First-principles data

Q: What does r2SCAN give for titanium(III) sulfide (R-3, rhombohedral)?
A: The shear modulus is 62.4 GPa, the elastic modulus is 151 GPa, the Poisson's coefficient ν is 0.21, the calculated density is 3.60 g/cm^3, the bulk modulus (K) is 85.1 GPa and the universal elastic anisotropy index is 0.10.
When Ti2S3 (phase not stated) is measured, the density is 3.56 g/cm³ (298 K).